Calculated properties

1. bare Ru(0001), surface Ru atom (bonded to 9 Ru, and to Cl of the adsorbate; level with the adsorbate-free surface's top heavy atom; one of 2 alike) beside intact adsorbed SiMeCl3, coverage 0.99 per nm²: PBEsol ΔSCF on r2SCAN+rVV10 geometries (remark: its lab check passed, but had no case like this; at best metastable, as a reacted form is lower) core-level Ru 3d5/2 binding energy (from the Fermi level, calibrated to one measured line) 279.73 eV, core-level Ru 3d5/2 binding-energy shift (relative to the substrate's own line) -0.26 eV